First-principles data

Calculations on Ca2GaBiP (P21/m) with HSE06 yield a calculated band gap of 0.00 eV.